Computed values

Sc2HfTe4 (Cmmm) by WC → volume 27.0 Å³ per atom
VIr2Rh (P4/mmm) by PBEsol → volume 13.5 Å³ per atom
Ga2PAs (P3m1) by r²SCAN → volume 21.5 Å³ per atom
4H-SnS2, +4.5% (0001) biaxial strain by r2SCAN+D3(BJ) → volume 24.2 Å³ per atom